Compound  Symmetry  Method  Remark  HfIrCoIn–HfIrCoZn mixing energy (F-43m endmembers as reference) [meV atom⁻¹]
Hf4Ir4Co4ZnIn3  P-43m, No. 215  DFT (PBEsol)  doubtful  6.811